First-principles data

PBEsol predicts that S substituting for O (5-fold site) in MgBaNa2P2O8 in P-3 (site fraction 1/24) has a ΔE_sub of 3.28 eV.
PBEsol predicts that Na substituting for Ca in Sc2CaO4 in Cmcm (site fraction 1/6) has a ΔE_sub of 4.69 eV.
optB88-vdW predicts that Sb substituting for Ru in RuB in P-6m2 (site fraction 1/18) (remark: doubtful: it includes the strain energy of another functional's geometry) has a ΔE_sub of 5.00 eV.
SevenNet-0 (machine-learned potential) gives Pd substituting for Rh in SnRhZrLi in F-43m (site fraction 1/8) a ΔE_sub of 0.07 eV.
PBEsol gives Cr substituting for vanadium in Ni3VSe4 in P-43m (site fraction 1/4) a ΔE_sub of 0.69 eV.
OFR2 predicts that O substituting for C (site 2 of 2) in Y2C2Se in P-1 (site fraction 1/12) has a ΔE_sub of -2.93 eV.
PET-OMAD-S (machine-learned potential) predicts that La substituting for Y in ZnPd4Sc2Y in R-3m (site fraction 1/4) has a ΔE_sub of 0.39 eV.
r2SCAN+D3(BJ) gives Te substituting for Se (site 5 of 8) in Sn4ZrS2Se8 in P3m1 (site fraction 1/24) a ΔE_sub of 0.62 eV.
HSE06 gives N substituting for O (site 4 of 5) in TiAlScO5 in Cmc2_1 (site fraction 1/30) a ΔE_sub of 5.48 eV.
PBEsol gives Cd substituting for Al (12-fold site) in Al2CuIr in Cmme (site fraction 1/24) (remark: doubtful) a ΔE_sub of 1.48 eV.
TM predicts that Pb substituting for Al in AlTi3 in I4/mmm (site fraction 1/9) (remark: doubtful: it includes the strain energy of another functional's geometry) has a ΔE_sub of 0.61 eV.
HSE06 gives Ag substituting for W in scheelite-type WBaO4 (site fraction 1/8) (remark: doubtful: it includes the strain energy of another functional's geometry) a ΔE_sub of 15.18 eV.